Calculated properties

We ran r2SCAN on an O atom (bonded to 2 In and 2 Ga; 2.96 Å from the defect) at an O vacancy holding one H (charge -1; as H on metal; the missing O was bonded to 2 Ga; nearest metals Ga at 1.4 Å, Ga at 1.7 Å, Ga at 2.6 Å, In at 2.9 Å and In at 3.5 Å) in amorphous ternary oxide containing indium and gallium in a mole ratio of 1 to 2 (remark: not checked against measurements; a learned potential made the glass; metals trap two of the electrons, and in HSE06 such forms are almost never as stable as charge +1; without the cell's charged background, about 0.2 eV higher per unit of positive charge; with the core hole its sign may differ) and found that its O 1s binding energy shift in the initial-state approximation, relative to the O mean in the pristine film is 0.31 eV and its initial-state O 1s core-level binding energy shift relative to the same atom in the defect-free structure is -0.33 eV. When gaseous Ti(NEtMe)3 (name: tris(ethylmethylamido)titanium) is calculated with binary-encounter-Bethe (BEB) theory on G0W0 levels//ωB97X-D3(BJ) (remark: not checked against measurements), the total electron-impact ionization cross section Q_ion(8 eV) is 0.217 Å², the total electron-impact ionization cross section Q_ion(10 eV) is 1.48 Å², the total electron-impact ionization cross section Q_ion(12 eV) is 3.03 Å², the total electron-impact ionization cross section Q_ion(15 eV) is 7.04 Å², the total electron-impact ionization cross section Q_ion(20 eV) is 15.8 Å² and the total electron-impact ionization cross section Q_ion(30 eV) is 28.3 Å². We ran vdW-DF2 on ZrCp(NMe2)3 adsorbed on bare TiN(111), ending in Ti (coverage 0.68 per nm², reacted: split into ZrC11H21N3 (on Ti) and 2 × H (on Ti), 3 C-H bonds opened and 1 Zr-H bond formed) (remark: the same calculation in r2SCAN+rVV10 missed its lab check; other products may be lower) and found that its energy of reactive adsorption from the gas phase, negative for exothermic adsorption is -5.73 eV. When an O atom (neighbours In at 2.13 Å (which has 6 O), In at 2.17 Å (5 O), In at 2.27 Å (6 O), In at 2.27 Å (6 O)) in amorphous In-Zn oxide (In:Zn = 1:2) (defect-free, quenched sample 3, 1 eV broadening, energy scale calibrated to ZnO's measured peak) is calculated with r2SCAN with half a core hole (remark: such values missed their lab check; a learned potential made the glass), the oxygen K-edge XAS onset (0.25 Mb cross-section threshold) is 531.13 eV, the O K-edge XAS centroid (528–548 eV) is 538.35 eV, the energy position of peak 1 of 2 in the O K-edge X-ray absorption near-edge structure is 533.1 eV and the energy position of oxygen K-edge XANES peak 2 of 2 is 538.5 eV. We ran ωB97M-V/SMD//B3LYP-D4 on the aqueous cleavage of the Si-O bond of Si(OSiH3)F2-OSiH3 (a cluster model of SiO2) by water (2 further explicit waters, in pure water, associative path) (remark: this method missed its lab check) and found that its electronic energy of the pre-reaction complex with respect to the separated reactants is -30.1 kJ mol⁻¹, its electronic energy of transition state 1 (silicon–oxygen bond formation) referenced to the infinitely separated reactants is -21.0 kJ mol⁻¹, its electronic energy of the first intermediate (adduct) relative to the separated reactants is -34.1 kJ mol⁻¹, its relative electronic energy of TS2 (H transfer, separated reactants as zero) is -10.5 kJ mol⁻¹, its INT2 (adduct) electronic energy relative to infinitely separated reactants is -30.3 kJ mol⁻¹ and its electronic energy of the hydrogen-transfer transition state (TS3) referenced to the infinitely separated reactants is -17.3 kJ mol⁻¹. When the hydrogen interstitial in ordered Mg0.5Zn0.5O (Pmc2_1) (alloy with ordered site occupancies) is calculated with DD-RSH-CAM, the nearest-neighbour H–O distance, charge state +1 is 0.94 Å and the nearest-neighbour H–Zn distance, charge state -1 is 1.79 Å. We ran r2SCAN with HSE06 band edges + a polaron self-interaction correction on Sc on Zn's site in MgZn7Se8 (F-43m) (an ordered alloy, on the 4b site with 4 Se neighbours at a mean 2.47 Å, in the growth that favours it most, with chemical potentials relative to the elements of -2.4 eV for Sc and 0 eV for Zn) (remark: not checked against measurements) and found that its E_form at the VBM (q = 0) is 1.61 eV. We ran r2SCAN on P-doped wurtzite GaN (2.08% anion substitution) (Ga48PN47 cell at zero stress, most favorable ferroelectric switching path found without constraints in 48 formula units) (remark: not checked against measurements) and found that its ΔEsw (switching barrier) is 110.2 meV per formula unit. When the reaction Ge-S + H2 → Ge-H + H-S of one molecule with one Ge-S bond in amorphous GeS2 (at one 2.26 Å bond picked as typical, with the attacked Ge bonded to 4 S, and the leaving S to 2 Ge at an angle of 82° to the bond) is calculated with transition-state theory on r2SCAN+rVV10 (remark: not checked against measurements; a learned potential made the glass; no tunnelling or back reaction), the pre-exponential factor including the ZPE term at 25 °C (log10 of the value in s⁻¹) is 12.1, the log10 of the rate constant in s⁻¹ from the pre-reaction complex at 400 °C is -2.0, the lg r at 400 °C (reaction frequency r per bond in s⁻¹, gas uptake equilibrated at 1 bar) is -8.4, the pre-exponential factor including the ZPE term at 400 °C (log10 of the value in s⁻¹) is 12.0, the log10 of the rate constant in s⁻¹ from the pre-reaction complex at 900 °C is 3.9 and the lg r at 900 °C (reaction frequency r per bond in s⁻¹, gas uptake equilibrated at 1 bar) is -1.5. When polar orthorhombic (Pca21) HfO2 with In on 6.25% of the cation sites and compensating vacancies on 1.56% of the O sites ((111) film biaxially strained by +2%, one Hf30In2O63 SQS, P reversal in 32 f.u., lowest path found, path unconstrained) is calculated with HSE06 on r2SCAN+rVV10 geometries, the calculated bandgap energy (at the transition state) is 5.14 eV. When the band of the antisymmetric C-H stretch of CH3 bonded to Si (2 modes per cell) at the reacting site after the step SiH3CH3(g) → SiH2CH3* + H* (at the two atoms of one dimer (bare Si and bare Si)) on clean 2×1-reconstructed Si0.5Ge0.5(001) surface (2.5 nm² supercell) is calculated with r2SCAN+rVV10 (remark: the product may have lower forms), the lower end of the band's harmonic frequency range is 3102 1/cm and the highest harmonic frequency in the band is 3109 1/cm. When a beryllium substitutional on zirconium in monoclinic ZrO2 (q = 0) is calculated with r2SCAN (remark: metastable, as the same atoms form a lower defect), the O Bader charge (one atom, 1.7 Å from the defect center) is -1.44 e, the mean Bader charge on 2 O atoms at 1.8 Å from the defect centre is -1.47 e, the O Bader charge (one atom, 2.3 Å from the defect center) is -0.68 e, the O Bader charge (one atom, 2.4 Å from the defect center) is -0.74 e, the O Bader charge (one atom, 2.7 Å from the defect center) is -1.30 e and the O Bader charge (one atom, 2.8 Å from the defect center) is -1.30 e. When a Cl atom (bonded to Si of the surface) of reacted SiH2Cl2 (split into ClH2Si (on N) and Cl (on Si)) on bare (10-10) face of beta-Si3N4 (adsorbate coverage of 0.76 per nm²) is calculated with r2SCAN+rVV10 (remark: other products may be lower), the adsorbate–surface Cl–Si bond length is 2.04 Å and the perpendicular height above the outermost heavy atom of the adsorbate-free substrate is 2.5 Å. We ran collision-limit rate theory on r2SCAN-D4//ωB97X-D3(BJ) on the gas-phase ligand exchange Ta((CH3)3CN)(N(CH3)2)3 + AlH(CH3)2 → TaH((CH3)3CN)(N(CH3)2)2 + Al(N(CH3)2)(CH3)2 (remark: not checked against measurements; no saddle was found, and the real rate may be far lower; the pair may be trapped as a complex) and found that its common logarithm of an upper bound on the second-order rate coefficient in cm³ molecule⁻¹ s⁻¹ at 100 °C in the infinite-pressure limit is -9.5, its common logarithm of an upper bound on the second-order rate coefficient in cm³ molecule⁻¹ s⁻¹ at 200 °C in the infinite-pressure limit is -9.5, its common logarithm of an upper bound on the second-order rate coefficient in cm³ molecule⁻¹ s⁻¹ at 300 °C in the infinite-pressure limit is -9.4 and its common logarithm of an upper bound on the second-order rate coefficient in cm³ molecule⁻¹ s⁻¹ at 400 °C in the infinite-pressure limit is -9.4. When La on In's site in wurtzite InN (P63mc) (neutral) is calculated with HSE06, the d_La–N (3 nearest N) is 2.33 Å, the La–N stretching force constant for the 3 nearest N neighbors is 6.7 eV/Å², the distance between La and its 4th closest N neighbour is 2.37 Å and the bond-stretching force constant k between La and its 4th closest N atom is 5.6 eV/Å². We ran DLPNO-CCSD(T)/CBS//B3LYP-D4 plus ωB97M-V/SMD solvation with no outer waters on the aqueous equilibrium [Hg(C2H5NO2)(OH)]⁺ + C2H4NO2⁻ + H2O ⇌ [Hg(C2H4NO2)2(H2O)2] (ligand, in any protonation state: glycinate) (remark: the same calculation in ωB97M-V/SMD missed its lab check; the method's mean absolute error on like measurements is 9.5 log units) and found that its log K for binding at 25 °C is 8.8. We ran RPBE ΔSCF on r2SCAN+rVV10 geometries on an O atom (bonded to C; one of 2 alike) of intact adsorbed RuCpEt(CO)2 on pristine copper (111) substrate (adsorbate coverage of 1.14 per nm²) (remark: not checked against measurements) and found that its core-level O 1s binding-energy shift (relative to O bonded to C in gaseous RuCpEt(CO)2, after adding the adsorbate-free surface's work function) is -2.36 eV. We ran HSE06 on a titanium substitutional on gallium in β-Ga2O3 (C2/m) (charge 0, spin 1/2, on the Ga site with 6 O at a mean 2.00 Å, about Cs symmetry, nucleus: Ga with 4 O at 1.82 to 1.86 Å, 3.32 Å from the atom with the most spin, mean of 2 alike) (remark: rough, as it's sensitive to the k-mesh; the isotropic part lacks core polarization) and found that its principal value of A(⁶⁹Ga) closest to zero is 41.0 MHz, its gallium-69 hyperfine parameter along the principal axis of second-strongest coupling is 41.6 MHz and its largest-magnitude principal value of the ⁶⁹Ga hyperfine tensor is 45.4 MHz. When AlN with dual cation substitution by Li (4.17%) and Ta (4.17%) in the layered-hexagonal (h-BN-type) phase, layers held planar (zero external stress, random alloy modelled by one Al44Li2Ta2N48 SQS) is calculated with PBEsol (remark: not checked against measurements), the energy difference from the wurtzite phase, E − E_wurtzite is 122.4 meV per formula unit. When a niobium substitutional on silicon in 4H-SiC (P6_3mc) (4H polytype, charge -1, spin 1, on the quasi-cubic site of Si, about C3v symmetry, nucleus: Si with 4 C at 1.85 to 1.91 Å, 3.3 Å from the atom with the most spin, mean of 3 alike) is calculated with HSE06 (remark: the isotropic part lacks core polarization), the A_iso(²⁹Si) is -22.8 MHz and the ²⁹Si anisotropic hyperfine parameter b (with A∥ = a + 2b) is -0.75 MHz. When the transition state for diffusion of H into the Al-terminated θ-CuAl2(001) surface (1.4 H atoms/nm², between its most stable site on the surface and that up to 2.15 Å deep) is calculated with rev-vdW-DF2, the H vib. freq. (fixed host, lower of 2 modes ⊥ to path) is 523 1/cm and the H vibrational frequency (higher of two transverse modes, frozen lattice) is 1585 1/cm. We ran rev-vdW-DF2 on the band of the symmetric Ru-C stretch of CH bonded to two C and Ru (mixed with the symmetric W-Ru stretch of Ru bonded to five C and four W; one mode per cell) at the reacting site after the step RuCp2 → Ru(C5H5)* + C5H5* on bare W(110) (1.1 nm² cell) (remark: the product may have lower forms) and found that its average bond length for the stretching mode is 2.321 Å. We ran RPBE on r2SCAN geometries on interstitially incorporated Bi in amorphous W64B20N16 (largest-void insertion with ionic relaxation, mean of the per-site values) (remark: the same calculation in r2SCAN missed its lab check; a learned potential made the glass; single hops understate the barrier to diffusion) and found that its Em of the easiest single hop is 3.71 eV and its E_sol at the saddle point of the easiest hop, referenced to bulk Bi is 6.67 eV. When the recoil ejection of Ga from the surface of bare (110)-oriented In0.5Ga0.5As surface (7.027 eV recoil of an Ga lying 0.84 Å below the topmost atom (3 Ga-As bonds to the surface) at 25° to the outward normal, random open azimuth, 1.46 nm² supercell, 0 K, one trajectory) is calculated with r2SCAN molecular dynamics, the normal kinetic energy of the Ga atom at 119.77 fs is 1.63 eV, the normal kinetic energy of the Ga atom at 145.83 fs is 1.23 eV, the normal kinetic energy of the Ga atom at 173.98 fs is 0.96 eV and the normal kinetic energy of the Ga atom at 207.86 fs is 0.79 eV.